{"compound": "Y₃Ni₂In₃ (303̄1) surface", "space_group": "P6̄2m", "system": "no spin", "method": "DFT-r2SCAN", "surface energy [J/m2]": 1.22}
{"compound": "ZnGa2GeN4", "space_group": "Pmn21", "system": "(230) surface", "method": "DFT-r2SCAN", "surface energy [J/m2]": 1.81}
{"compound": "Cs₃FeO₃ (1 1 1̄) surface", "space_group": "P2₁/c", "method": "DFT-r2SCAN", "surface energy [J/m2]": 0.23}
{"compound": "Na2In2GeSe6", "space_group": "Cc", "system": "(201) surface", "method": "r2SCAN+rVV10", "remark": "perhaps lowered by a distortion", "surface energy [J/m2]": 0.43}